Simulation summary

Compound & Case & Method & Luminescence band width at 300 K for capture of an electron by the defect with charge 0 [eV] \\
\hline
w-AlN & Ni$_{\mathrm{Al}}$ defect & DD-RSH-CAM & 0.67 \\